{"formula": "Cs2TlCl5", "sg": "I4mm", "xc": "r2SCAN+SOC", "reciprocal of the direction-averaged inverse hole effective mass [mₑ]": 2.418}
{"formula": "tetragonal TiV2Ir", "sg": "P42/mmc", "case": "neutral Ti monovacancy (v_Ti), vs. pure elements, 32 atoms/cell", "xc": "r2SCAN+SOC", "defect formation enthalpy ΔHf [eV]": 2.34}
{"formula": "monoclinic Mo3WPt8", "sg": "C2/m", "xc": "r2SCAN", "average DOS within approximately ±0.4 eV of the Fermi level [states/eV per atom]": 0.553, "formation energy referenced to the Immm phases of WPt2 and MoPt2 [meV/atom]": -0.848}
{"formula": "rhombohedral Mg2Pb3S3Se2", "sg": "R-3m", "xc": "PET-MAD-S 1.6 (machine-learned potential)", "G_VRH [GPa]": 30.31, "Young's modulus (Voigt–Reuss–Hill average) [GPa]": 77.54, "single-crystal elastic constant C11 [GPa]": 89.99, "single-crystal elastic constant C12 [GPa]": 37.92, "single-crystal elastic constant C13 [GPa]": 42.70, "single-crystal elastic constant C33 [GPa]": 101.3}